{"compound": "tetragonal Rb2TeO2F4", "space_group": "I4/m", "method": "GGA-PBEsol", "bulk modulus [GPa]": 13}
{"compound": "TiAgCu4", "space_group": "F-43m", "method": "PET-OMat-S (machine-learned potential)", "bulk modulus [GPa]": 132}
{"compound": "tetragonal Cu2AgAsTe4", "space_group": "I-42m", "method": "MACE-MPA-0 (machine-learned potential)", "bulk modulus [GPa]": 41}
{"compound": "BaYLiAg", "space_group": "I4/mmm", "method": "GGA-PBEsol", "bulk modulus [GPa]": 30}
{"compound": "Al6PAs5", "space_group": "C222", "method": "GGA-PBEsol", "bulk modulus [GPa]": 75}
{"compound": "AgNi3Al4", "space_group": "Cmmm", "method": "SevenNet-l3i5 (machine-learned potential)", "remark": "doubtful: it relaxed to a cell whose proportions differ from the given one's by over 8%", "bulk modulus [GPa]": 155}
{"compound": "rhombohedral WNbTa2Se6", "space_group": "R3", "method": "PET-OMAD-S (machine-learned potential)", "remark": "doubtful: the cell is unstable against strain in DFT", "bulk modulus [GPa]": 122}
{"compound": "tetragonal Ga6TiMg", "space_group": "P4/mmm", "method": "MACE-MPA-0 (machine-learned potential)", "bulk modulus [GPa]": 73}
{"compound": "cubic SnAu4Mg", "space_group": "F-43m", "method": "GGA-PBEsol", "bulk modulus [GPa]": 117}
{"compound": "trigonal Ti3Te5Se", "space_group": "P31m", "method": "rVV10", "bulk modulus [GPa]": 33}
{"compound": "TaNi2In", "space_group": "Fm-3m", "method": "PET-OMat-S (machine-learned potential)", "bulk modulus [GPa]": 179}
{"compound": "orthorhombic Zn2SrO3", "space_group": "Immm", "method": "MACE-MPA-0+D3(BJ) (machine-learned potential)", "bulk modulus [GPa]": 127}
{"compound": "rhombohedral Cd3ZnTe4", "space_group": "R3m", "method": "PET-OMAD-S+D3(BJ) (machine-learned potential)", "bulk modulus [GPa]": 47}
{"compound": "KLiSe", "space_group": "P4/nmm", "method": "PET-OMat-S (machine-learned potential)", "bulk modulus [GPa]": 24}
{"compound": "tetragonal WCu3As2", "space_group": "P-4m2", "method": "HSE", "bulk modulus [GPa]": 135}
{"compound": "cubic Sc3CaN", "space_group": "Pm-3m", "method": "PET-OMat-S (machine-learned potential)", "bulk modulus [GPa]": 67}
{"compound": "tetragonal Pt5SiP", "space_group": "P4/mmm", "method": "MACE-MPA-0 (machine-learned potential)", "bulk modulus [GPa]": 230}
{"compound": "Mn2CoGa", "space_group": "P4mm", "method": "MACE-MPA-0 (machine-learned potential)", "bulk modulus [GPa]": 106}
{"compound": "triclinic InYSiGeO7", "space_group": "P1", "method": "SevenNet-0+D3(BJ) (machine-learned potential)", "bulk modulus [GPa]": 125}
{"compound": "monoclinic PbSn2Si5", "space_group": "Cm", "method": "DFT-LDA", "bulk modulus [GPa]": 69}
{"compound": "monoclinic Cd2BaK2O4", "space_group": "C2/m", "method": "MACE-MPA-0+D3(BJ) (machine-learned potential)", "bulk modulus [GPa]": 44}
{"compound": "tetragonal Al2ScSi", "space_group": "I4/mmm", "method": "GGA-PBEsol", "bulk modulus [GPa]": 97}
{"compound": "monoclinic AgY2P2O", "space_group": "C2/m", "method": "MACE-MPA-0 (machine-learned potential)", "bulk modulus [GPa]": 85}
{"compound": "Mo2PtNi", "space_group": "Pmmm", "method": "DFT-LDA", "bulk modulus [GPa]": 295}